First-principles data

K2AgF5 in C2/c
functional: r2SCAN shifted to the HSE06 gap
calculated E$_{onset}$ − E$_{g}$: 0.05 eV
direct absorption onset at α = 10 μm⁻¹: 2.74 eV
direct optical absorption coefficient α at λ = 589 nm: 0.00 per μm
ideal solar cell efficiency η (thickness L = 0.5 μm, direct absorption): 9.2 %

Ir$_{4}$La$_{2}$Si$_{3}$Ti in P-4m2
functional: r2SCAN
mean atoms-in-molecules (AIM) basin volume for La: 19.7 Å³
mean atoms-in-molecules (AIM) basin volume for Ti: 10.3 Å³
mean atoms-in-molecules (AIM) basin volume for Ir: 23.2 Å³
mean atoms-in-molecules (AIM) basin volume for Si: 12.5 Å³

BaO (barium monoxide) in P6$_{3}$/mmc
functional: r2SCAN
bulk modulus B$_{0}$: 75 GPa
expt.: BaO (Fm-3m): bulk modulus = 74.06 GPa (298 K, isothermal)

Sc3MnSi3 in C2/m
functional: r2SCAN
3d-projected electron count per Sc site in the occupied bands: 1.9
centre of gravity of the occupied Sc 3d states with respect to the Fermi energy: -1.84 eV
3d-projected electron count per Mn site in the occupied bands: 5.8
centre of gravity of the occupied Mn 3d states with respect to the Fermi energy: -2.68 eV
3p-projected electron count per Si site in the occupied bands: 3.2
centre of gravity of the occupied Si 3p states with respect to the Fermi energy: -3.14 eV

S$_{4}$N$_{2}$ (tetrasulfur dinitride) in P4$_{2}$nm
functional: r2SCAN+rVV10
minimum N–S interatomic distance: 1.57 angstrom
shortest S–S distance: 2.07 angstrom

Br$_{8}$Mn$_{2}$Tl$_{3}$ in C2/m
functional: r2SCAN+U+rVV10
μ_Mn: 4.26 μB

CuMnTe2 in P-4m2
functional: r2SCAN+rVV10
net spin moment: 1.00 μB per atom

Ti2Co2IrPtAl2 in P-4m2
functional: r2SCAN
Fermi-level DOS including spin-orbit effects: 0.34 per eV per atom
cohesive energy per atom with spin-orbit coupling (SOC): 5.55 eV atom⁻¹